DFT-r2SCAN predicts that orthorhombic Au2PdTi (Pmmn, orthorhombic) has a unit cell dimension a of 4.734 Å, a unit cell dimension b of 5.489 Å, a cell length c of 4.974 Å, a ρ_calc of 14.09 g/cm^3, a ⟨d_NN⟩ of 2.739 Å and a shortest nearest-neighbor distance of 2.733 Å.
DFT-HSE06 gives a Si dopant on a C site (SiC) in β-CdC2O4 (sublattice concentration 1/8) a unit cell dimension a of 6.085 Å, a unit cell dimension b of 5.360 Å, a cell length c of 6.589 Å, a mean distance between the dopant and its 2 nearest neighbours of 1.581 Å and a lattice volume change on a per-atom basis of 3.160 %.
DFT-r2SCAN gives an O dopant on a N site (ON) (site 2 of 4) in trigonal Ti2ZrN3 (P-3m1, trigonal) (sublattice concentration 1/24) a unit cell dimension a of 3.083 Å, a cell length c of 15.10 Å, a mean distance between the dopant and its 6 nearest neighbours of 2.233 Å and a lattice volume change on a per-atom basis of 0.165 %.
DFT-r2SCAN gives P substituting for Se in Sc3Bi2Se (C2/m) (1 in 6) a unit cell dimension a of 7.129 Å, a unit cell dimension b of 12.31 Å, a cell length c of 7.160 Å, a mean distance between the dopant and its 6 nearest neighbours of 2.697 Å and a lattice volume change on a per-atom basis of -0.482 %.
DFT-r2SCAN predicts that a Ga dopant on an In site (GaIn) in rhombohedral Al6InSb7 (R3m, rhombohedral) (sublattice concentration 1/4) has a unit cell dimension a of 4.397 Å, a cell length c of 75.31 Å, a mean distance between the dopant and its 4 nearest neighbours of 2.647 Å and a lattice volume change on a per-atom basis of -0.729 %.
DFT-r2SCAN predicts that monoclinic Ru2W (C2/c, monoclinic) has a unit cell dimension a of 5.400 Å, a unit cell dimension b of 5.399 Å and a cell length c of 12.10 Å.
r²SCAN+rVV10 predicts that trigonal MnSeF (P3m1, trigonal) has a unit cell dimension a of 3.376 Å, a cell length c of 5.303 Å, a ρ_calc of 4.852 g/cm^3, a ⟨d_NN⟩ of 2.275 Å and a mean interlayer distance of 5.303 Å.
DFT-r2SCAN gives monoclinic Ni5Co3 (P2/m, monoclinic) a unit cell dimension a of 4.906 Å, a unit cell dimension b of 3.522 Å and a cell length c of 5.411 Å.